Simulation summary

Within SCAN, InSb (space group P63/mmc) (remark: doubtful: it includes the strain energy of another functional's geometry) is found to have an E_f of 0.01 eV atom⁻¹. As measured, InSb (zincblende, F-43m) has a formation enthalpy of -30.5 kJ/mol (300 K).

ScAgOS (space group I-4m2) was studied in DFT-PBE, where its E_f equals -1.39 eV atom⁻¹.

Si2 W1 Zr1 (space group No. 26) was studied in DFT-PBE, where its E_f equals -0.36 eV atom⁻¹.

ordered In0.25Ga0.75S (space group No. 156) was studied in DFT (LDA), where its E_f equals -0.70 eV atom⁻¹.

Al1 Ga5 Sb6 (space group No. 157) was studied in PET-OMat-S (machine-learned potential), where its E_f equals -0.14 eV atom⁻¹.

La1 Ru6 Sn4 Y1 (space group No. 191) was studied in PET-OMat-S (machine-learned potential), where its E_f equals -0.13 eV atom⁻¹.

Within DFT-PBE, Cu3 Mg1 O4 (space group No. 6) (remark: doubtful: it includes the strain energy of another functional's geometry) is found to have an E_f of -0.85 eV atom⁻¹.

Within DFT-r2SCAN, Al4Ge (space group R-3m) (remark: doubtful: it includes the strain energy of another functional's geometry) is found to have an E_f of 0.26 eV atom⁻¹.

Within DFT-r2SCAN, As1 Br1 Ca1 Mg1 (space group No. 25) is found to have an E_f of -1.25 eV atom⁻¹.

Ba1 O6 Pb2 Sr1 (space group No. 51) (67% unlike-species pairs, Pmma ordering) was studied in DFT-r2SCAN, where its E_f equals -1.94 eV atom⁻¹.

Au2I3 (space group R-3c) was studied in LAK (remark: doubtful: it includes the strain energy of another functional's geometry), where its E_f equals -0.05 eV atom⁻¹.

Ge3 Ni4 Pt4 V5 (space group No. 6) was studied in DFT-PBEsol, where its E_f equals -0.33 eV atom⁻¹.